crystal, symmetry, system, functional, remark, result
(001) monoclinic wolframite-type copper(II) tungstate surface, -, 7.5 Å film, GGA-PBEsol, not the ground state, density of states within about 0.2 eV of the Fermi energy 0.189 states/eV per atom; spin polarization near the Fermi level 1.16 %; largest on-site spin moment 0.557 Bohr magnetons
Sc3Pd2Zn intermetallic, -, "(110)-oriented film, about 9 Å thick, with Ni for the outermost Pd", GGA-PBEsol, -, density of states within about 0.2 eV of the Fermi energy 0.787 states/eV per atom
Mo2Sb3 (molybdenum antimonide), "C2/m, monoclinic", -, LDA, -, density of states within about 0.2 eV of the Fermi energy 0.438 states/eV per atom
MgPtCuIn intermetallic, "F-43m, cubic", -, LDA, -, density of states within about 0.2 eV of the Fermi energy 0.295 states/eV per atom; mean Fermi speed 11.27 10⁵ m/s
LaScSe2, R-3m, "(11-20) surface, 7.9 Å film", LDA, -, density of states within about 0.2 eV of the Fermi energy 0.711 states/eV per atom
CaMgIn intermetallic, "P4/nmm, tetragonal", "(100) surface plane, 13.4 Å film", GGA-PBEsol, doubtful, density of states within about 0.2 eV of the Fermi energy 0.519 states/eV per atom
WRu2Al intermetallic, "Fm-3m, cubic", -, vdW-DF-cx, -, density of states within about 0.2 eV of the Fermi energy 1.189 states/eV per atom; mean Fermi speed 2.363 10⁵ m/s
TiRu2Si (titanium ruthenium silicide), -, "(110)-oriented film, about 15 Å thick, with Ge for the outermost Si", WC, -, density of states within about 0.2 eV of the Fermi energy 0.313 states/eV per atom
VIr5 intermetallic, "Cmmm, orthorhombic", "(100) surface plane, 3.8 Å film", GGA-PBEsol, -, density of states within about 0.2 eV of the Fermi energy 1.574 states/eV per atom
Hf2ZrN2 (hafnium zirconium nitride), "R3m, rhombohedral", "(11-20) surface plane, 6.4 Å film", vdW-DF-cx, -, density of states within about 0.2 eV of the Fermi energy 0.782 states/eV per atom
MnCo3, I4/mmm, "(100) surface, 3.5 Å film", HSEsol, -, density of states within about 0.2 eV of the Fermi energy 0.177 states/eV per atom; spin polarization near the Fermi level 97.88 %; largest on-site spin moment 4.186 Bohr magnetons
PdPtSb2 (palladium platinum antimonide), "P-3m1, trigonal", "(10-10) surface plane, 14.3 Å film", LDA, -, density of states within about 0.2 eV of the Fermi energy 0.417 states/eV per atom
Zr2VC, P63/mmc, "(11-20) surface, 8.0 Å film", GGA-PBEsol, -, density of states within about 0.2 eV of the Fermi energy 0.943 states/eV per atom; largest on-site spin moment 0.000 Bohr magnetons
AgAl intermetallic, "Pmmn, orthorhombic", "(001) surface plane, 9.4 Å film", GGA-PBEsol, doubtful, density of states within about 0.2 eV of the Fermi energy 0.427 states/eV per atom
WTi2O6 (tungsten titanium oxide), "P-31m, trigonal", -, LDA, -, density of states within about 0.2 eV of the Fermi energy 0.659 states/eV per atom; spin polarization near the Fermi level 18.72 %; largest on-site spin moment 0.517 Bohr magnetons
V11Cr intermetallic, "Cmmm, orthorhombic", "(010) surface plane, 12.5 Å film", HSE06, -, density of states within about 0.2 eV of the Fermi energy 1.138 states/eV per atom